Calculated properties

2H-MoSe2, I dopant on a Se site (ISe)
functional: r2SCAN+rVV10 with HSE06 band edges
remark: a charge may not be stable; this method missed its lab check
lowest stable charge state q: -1 e

In-Zn-O in the amorphous phase (In:Zn at. ratio 5:1), O atom (bonded to 4 In; 2.77 Å from the defect) at interstitial H (charge -1; as H on metal; nearest metals In at 1.8 Å, In at 1.9 Å, In at 3.0 Å, In at 3.5 Å and Zn at 3.6 Å)
functional: HSE06 on r2SCAN geometries
remark: such values missed their lab check; a learned potential made the glass; usually not the lowest form at this charge
¹⁷O quadrupolar coupling constant C_Q: 1.58 MHz

In-Ga-O in the amorphous phase (In:Ga at. ratio 1:5), O atom (bonded to 1 In and 2 Ga at 1.82 to 2.08 Å) (the higher in coupling of 2 such), quenched, defect-free, sample ID 5
functional: HSE06 on r2SCAN geometries
remark: such values missed their lab check; a learned potential made the glass
¹⁷O quadrupolar coupling constant C_Q: 5.53 MHz

bare MgO(100), ligand transfer O* + Hacnac → O-H* + acnac* (acnac = 4-iminopent-2-en-2-olate), which hands acnac to a top Mg atom (originally bonded to 5 O), 1.41 nm² cell
functional: r2SCAN+rVV10
remark: the ligand ends on another atom
r(N-Mg) in the product, atoms meant to bond: 3.35 angstrom
d(H–O) of the new bond in the product: 1.02 angstrom

In-Zn-O in the amorphous phase (In:Zn at. ratio 1:3), hydroxyl's O at interstitial H (charge +1)
functional: r2SCAN with a full core hole
remark: such values missed their lab check; a learned potential made the glass; some sites include a lasting rearrangement of the glass
site-averaged oxygen K-edge X-ray absorption onset for the 8 atoms bound to 1 indium and 2 zinc (taken at 0.25 Mb after 1 eV broadening and calibration to the experimental peak of ZnO): 533.42 eV
⟨E_onset⟩ of the O K edge (mean of 12 sites coordinated to 3 Zn, σ_abs = 0.25 Mb, broadening 1 eV, aligned to exp. ZnO peak): 533.58 eV
O K-edge NEXAFS centroid position (528 to 548 eV, broadened by 1 eV, energy axis calibrated on the experimental ZnO peak, mean of 31 absorbing sites): 539.43 eV
lowest O K-edge XAS centroid among 31 sites (528–548 eV window, 1 eV broadening, aligned to the experimental peak of ZnO): 538.80 eV
O K-edge absorption centroid (528–548 eV, 1 eV broadening, calibrated to the measured ZnO peak, maximum over 31 sites): 540.07 eV
1σ spread of the O K-edge absorption centroid over 31 sites: 0.26 eV

ordered AlSb0.75As0.25 (P-43m, #215), Cl interstitial (Cl_i), alloy with ordered site occupancies
functional: DD-RSH-CAM
remark: a lower state may be missing; this method missed its lab check
most positive stable charge state: 1 e
lowest stable charge state q: -1 e

pristine Ir(111), ordered monolayer of the phosphonic acid C11H23O3P (R-PO(OH)2 → RPO3H* + ½ H2, R = undec-10-enyl), packing density 3.93 molecules/nm², 1 per supercell
functional: r2SCAN+rVV10 on rev-vdW-DF2 geometries
remark: not checked against measurements; a thicker slab probably binds a little more strongly
ΔE_rxn per molecule (vs uncoated surface + gas, negative if favourable): -2.32 eV

low-cristobalite SiO2(101) carrying 4.9 single (Q³) SiOH groups per 100 Å², reaction O-Ge(OMe)3* + Se(SiMe3)2 → O-Ge(OMe)2(Se(SiMe3))* + SiMe3(OMe) (ligand swap with a co-reactant; following O-H* + Ge(OMe)4 → O-Ge(OMe)3* + MeOH; the grafted Ge is bonded to one O of the surface), 1.63 nm² supercell
functional: r2SCAN+rVV10
remark: so low a frequency is only rough
transition-state ν_imag (lower bound): 37 cm⁻¹

the reaction Al(N(CH3)2)(Me-amd)* → Al(N(CH3)2)* + Me-amd* on Al-terminated NiAl(100), Me-amd: N,N'-dimethylacetamidinate
functional: rev-vdW-DF2
remark: this method puts whole depositions too far uphill
energy change of the surface reaction, each species adsorbed on its own: -0.22 eV

clean a-Al2O3 slab, S atom (bonded to H and C, and to Al of the surface) of intact adsorbed EtSH, surface coverage 0.90 nm⁻²
functional: PBEsol ΔSCF on r2SCAN+rVV10 geometries
remark: its lab check passed, but had no case like this; one small patch, and a learned potential made the glass; at best metastable, as a reacted form is lower
EB(S 2p3/2) (adsorbate-free surface E_vac = 0, calibrated to one experimental line): 170.30 eV

NbC (Fm-3m, #225), Os diffusing by the vacancy mechanism, replacing carbon, with a carbon-site vacancy as its partner
functional: RPBE on r2SCAN geometries
remark: the same calculation in r2SCAN missed its lab check; the ideal crystal is unstable in this method
Q at fixed vacancy concentration: 2.06 eV

4H-SiC, defect pair of a B dopant on a Si site and a Be dopant on a Si site (BSi–BeSi), most stable geometry for each charge state
functional: DFT-r2SCAN
remark: not checked against measurements
(0/−) acceptor level above the valence band: 0.21 eV
pressure coefficient of the (0/-1) charge transition level with respect to the valence band edge: 1 meV/GPa
pressure coefficient of the (0/-1) transition level relative to the conduction band, as depth below the CBM: 1 meV/GPa

amorphous In-Ga-Zn oxide (In:Ga:Zn = 4:2:3), Ga atom (bonded to 4 O; 3.20 Å from the defect) at an O vacancy holding one H (charge -1; as H on metal; the missing O was bonded to 2 In and 1 Ga; nearest metals In at 1.8 Å, In at 1.8 Å, Ga at 2.1 Å, In at 3.1 Å and Ga at 3.2 Å)
functional: HSE06 on r2SCAN geometries
remark: such values missed their lab check; a learned potential made the glass; it may ionize in a larger cell; metals trap two of the electrons, and in HSE06 such forms are almost never as stable as charge +1
⁷¹Ga C_Q: 16.7 MHz

amorphous indium gallium zinc oxide with an atomic ratio of In:Ga:Zn = 3:2:1, O atom (bonded to 2 In and 2 Zn; 3.93 Å from the defect) at an O vacancy holding two H (charge 0; as two H on metals; the missing O was bonded to 2 In, 1 Ga and 1 Zn; nearest metals Zn at 1.7 Å, Ga at 2.0 Å, In at 2.8 Å, In at 2.8 Å and In at 3.2 Å)
functional: DFT-r2SCAN
remark: not checked against measurements; a learned potential made the glass; includes a lasting rearrangement of the glass; with the core hole its sign may differ
O 1s binding energy shift without final-state effects, relative to the O average in the defect-free film: 0.00 eV
defect-induced initial-state shift in the O 1s binding energy of the same atom: 0.00 eV

amorphous In-Zn oxide (In:Zn = 1:5), Zn atom (bonded to 4 O; 3.47 Å from the defect) at interstitial H (charge -1; as H on metal; nearest metals Zn at 1.7 Å, Zn at 1.7 Å, Zn at 2.9 Å, Zn at 3.1 Å and Zn at 3.2 Å)
functional: DFT-r2SCAN
remark: not checked against measurements; a learned potential made the glass; usually not the lowest form at this charge; without the cell's charged background, about 0.2 eV higher per unit of positive charge; with the core hole its sign may differ
Zn 1s binding energy shift without final-state effects, relative to the Zn average in the defect-free film: 0.08 eV
defect-induced initial-state shift in the Zn 1s binding energy of the same atom: 0.15 eV

pristine (-111) facet of m-ZrO2, surface Zr atom (bonded to 5 O, and to O of the adsorbate; 1.0 Å below the adsorbate-free surface's top heavy atom) beside intact adsorbed acetone, surface coverage 0.75 nm⁻²
functional: HSE06 ΔSCF on r2SCAN+rVV10 geometries
remark: its lab check passed, but had no case like this; a bond of the surface opens; less sure for a transition metal in a compound
Zr 3d5/2 relative binding energy (substrate line set to zero): -0.27 eV